Computed values

Within scalar-relativistic r²SCAN, the chlorine–tellurium neutral-atom pair in isolation (lowest state found, V(r)/(Z_1Z_2e²/4πε_0r)) (remark: not checked against measurements) is found to have a screening function Φ(R = 0.25 Å) of 0.181, a screening function Φ(R = 0.3 Å) of 0.145, a screening function Φ(R = 0.35 Å) of 0.115, a screening function Φ(R = 0.4 Å) of 0.0920, a screening function Φ(R = 0.45 Å) of 0.0752 and a screening function Φ(R = 0.5 Å) of 0.0627.
Within scalar-relativistic r²SCAN, an isolated pair of neutral S and Cs atoms (lowest electronic state found, the interaction energy over the bare nuclei's repulsion) (remark: not checked against measurements) is found to have a screening function Φ(R = 0.6 Å) of 0.0439, a screening function Φ(R = 0.7 Å) of 0.0310, a screening function Φ(R = 0.8 Å) of 0.0227, a screening function Φ(R = 0.9 Å) of 0.0173, a screening function Φ(R = 1 Å) of 0.0133 and a screening function Φ(R = 1.1 Å) of 0.0101.
the beryllium–zinc neutral-atom pair in isolation (lowest state found, V(r)/(Z_1Z_2e²/4πε_0r)) was studied in scalar-relativistic r²SCAN (remark: not checked against measurements), where its screening function Φ(R = 2.4 Å) equals -0.000147.
Within scalar-relativistic r²SCAN, the beryllium–barium neutral-atom pair in isolation (lowest state found, V(r)/(Z_1Z_2e²/4πε_0r)) (remark: not checked against measurements) is found to have a screening function Φ(R = 1.5 Å) of 0.00432, a screening function Φ(R = 1.6 Å) of 0.00326, a screening function Φ(R = 1.8 Å) of 0.00187, a screening function Φ(R = 2 Å) of 0.000949, a screening function Φ(R = 2.2 Å) of 0.000337 and a screening function Φ(R = 2.4 Å) of -2.43e-05.
an isolated pair of neutral Mn and Sn atoms (lowest electronic state found, the interaction energy over the bare nuclei's repulsion) was studied in scalar-relativistic r²SCAN (remark: not checked against measurements), where its screening function Φ(R = 0.3 Å) equals 0.133, its screening function Φ(R = 0.35 Å) equals 0.105, its screening function Φ(R = 0.4 Å) equals 0.0837, its screening function Φ(R = 0.45 Å) equals 0.0681, its screening function Φ(R = 0.5 Å) equals 0.0556 and its screening function Φ(R = 0.6 Å) equals 0.0357.
an isolated pair of neutral Ti and Os atoms (lowest electronic state found, the interaction energy over the bare nuclei's repulsion) was studied in scalar-relativistic r²SCAN (remark: not checked against measurements; r2SCAN's free Ti atom has a configuration that isn't the lowest in CCSD(T); lacks spin-orbit coupling, which matters here), where its screening function Φ(R = 1 Å) equals 0.00525, its screening function Φ(R = 1.1 Å) equals 0.00334, its screening function Φ(R = 1.2 Å) equals 0.00202, its screening function Φ(R = 1.3 Å) equals 0.00112, its screening function Φ(R = 1.4 Å) equals 0.000508 and its screening function Φ(R = 1.5 Å) equals 0.000109.
Within scalar-relativistic r²SCAN, the titanium–iridium neutral-atom pair in isolation (lowest state found, V(r)/(Z_1Z_2e²/4πε_0r)) (remark: not checked against measurements) is found to have a screening function Φ(R = 0.3 Å) of 0.117, a screening function Φ(R = 0.35 Å) of 0.0911, a screening function Φ(R = 0.4 Å) of 0.0712, a screening function Φ(R = 0.45 Å) of 0.0561, a screening function Φ(R = 0.5 Å) of 0.0449 and a screening function Φ(R = 0.6 Å) of 0.0296.
Within scalar-relativistic r²SCAN, the nitrogen–sodium neutral-atom pair in isolation (lowest state found, V(r)/(Z_1Z_2e²/4πε_0r)) (remark: not checked against measurements) is found to have a screening function Φ(R = 0.07 Å) of 0.634, a screening function Φ(R = 0.1 Å) of 0.538, a screening function Φ(R = 0.125 Å) of 0.472, a screening function Φ(R = 0.15 Å) of 0.417, a screening function Φ(R = 0.2 Å) of 0.336 and a screening function Φ(R = 0.25 Å) of 0.277.
the helium–nickel neutral-atom pair in isolation (lowest state found, V(r)/(Z_1Z_2e²/4πε_0r)) was studied in scalar-relativistic r²SCAN (remark: not checked against measurements), where its screening function Φ(R = 0.25 Å) equals 0.237, its screening function Φ(R = 0.3 Å) equals 0.183, its screening function Φ(R = 0.35 Å) equals 0.142, its screening function Φ(R = 0.4 Å) equals 0.112, its screening function Φ(R = 0.45 Å) equals 0.0898 and its screening function Φ(R = 0.5 Å) equals 0.0729.
the germanium–rhenium neutral-atom pair in isolation (lowest state found, V(r)/(Z_1Z_2e²/4πε_0r)) was studied in scalar-relativistic r²SCAN (remark: not checked against measurements; lacks spin-orbit coupling, which matters here), where its screening function Φ(R = 1.6 Å) equals 0.000432, its screening function Φ(R = 1.8 Å) equals 4.38e-05, its screening function Φ(R = 2 Å) equals -0.000141 and its screening function Φ(R = 2.2 Å) equals -0.000213.
the calcium–antimony neutral-atom pair in isolation (lowest state found, V(r)/(Z_1Z_2e²/4πε_0r)) was studied in scalar-relativistic r²SCAN (remark: not checked against measurements), where its screening function Φ(R = 0.25 Å) equals 0.179, its screening function Φ(R = 0.3 Å) equals 0.141, its screening function Φ(R = 0.35 Å) equals 0.111, its screening function Φ(R = 0.4 Å) equals 0.0888, its screening function Φ(R = 0.45 Å) equals 0.0726 and its screening function Φ(R = 0.5 Å) equals 0.0604.
Within scalar-relativistic r²SCAN, the magnesium–mercury neutral-atom pair in isolation (lowest state found, V(r)/(Z_1Z_2e²/4πε_0r)) (remark: not checked against measurements) is found to have a screening function Φ(R = 0.25 Å) of 0.164, a screening function Φ(R = 0.3 Å) of 0.127, a screening function Φ(R = 0.35 Å) of 0.0996, a screening function Φ(R = 0.4 Å) of 0.0797, a screening function Φ(R = 0.45 Å) of 0.0642 and a screening function Φ(R = 0.5 Å) of 0.0519.
the helium–cobalt neutral-atom pair in isolation (lowest state found, V(r)/(Z_1Z_2e²/4πε_0r)) was studied in scalar-relativistic r²SCAN (remark: not checked against measurements; r2SCAN's free Co atom has a configuration that isn't the lowest in CCSD(T)), where its screening function Φ(R = 1 Å) equals 0.0106, its screening function Φ(R = 1.1 Å) equals 0.00696, its screening function Φ(R = 1.2 Å) equals 0.00467, its screening function Φ(R = 1.3 Å) equals 0.00326, its screening function Φ(R = 1.4 Å) equals 0.00237 and its screening function Φ(R = 1.5 Å) equals 0.00167.
Within scalar-relativistic r²SCAN, the nitrogen–silicon neutral-atom pair in isolation (lowest state found, V(r)/(Z_1Z_2e²/4πε_0r)) (remark: not checked against measurements; the basis may hold a barely bound electron too tightly) is found to have a screening function Φ(R = 0.15 Å) of 0.413.
the cesium–osmium neutral-atom pair in isolation (lowest state found, V(r)/(Z_1Z_2e²/4πε_0r)) was studied in scalar-relativistic r²SCAN (remark: not checked against measurements; lacks spin-orbit coupling, which matters here), where its screening function Φ(R = 1.2 Å) equals 0.00270, its screening function Φ(R = 1.3 Å) equals 0.00189, its screening function Φ(R = 1.4 Å) equals 0.00131, its screening function Φ(R = 1.5 Å) equals 0.000903, its screening function Φ(R = 1.6 Å) equals 0.000606 and its screening function Φ(R = 1.8 Å) equals 0.000244.
Within scalar-relativistic r²SCAN, the gallium–ruthenium neutral-atom pair in isolation (lowest state found, V(r)/(Z_1Z_2e²/4πε_0r)) (remark: not checked against measurements) is found to have a screening function Φ(R = 2.2 Å) of -0.000253.